Computed values

With DFT-HSE06, we obtain for La2Rh4InSn3 (space group P-4m2) a density of states within about 0.4 eV of the Fermi level of 0.551 states/eV per atom.
Calculations on Ba11SrZn12Ga4 (space group P1) with BEEF-vdW yield a density of states within about 0.4 eV of the Fermi level of 0.847 states/eV per atom.